According to r2SCAN+rVV10 and r2SCAN, Bi1 Se3 Si1 (R-3, rhombohedral) has a mean longitudinal polar phonon of 19 meV.
According to r2SCAN meta-GGA, Al2 Ga1 P3 (Cc, monoclinic) has a static permittivity of 10.1.